First-principles data

K7NbAs4 (Pmn21) | r2SCAN+rVV10 | occupation n_3p per K atom 6.0 | potassium 3p band centre (filled states only, valence band top at zero) -14.55 eV | occupation n_4d per Nb atom 4.1 | occupation n_4s per As atom 1.7 | arsenic 4s band centre (filled states only, valence band top at zero) -9.16 eV | occupation n_4p per As atom 4.4
RhY2Ge (No. 11) | r2SCAN | occupation n_4p per Ge atom 3.1 | mean energy of the filled germanium 4p states measured from the Fermi level -2.32 eV